Li2In2SiSe6 (Cc), (010) surface / r²SCAN+rVV10 / γ$_{surf}$ 0.5 J m-2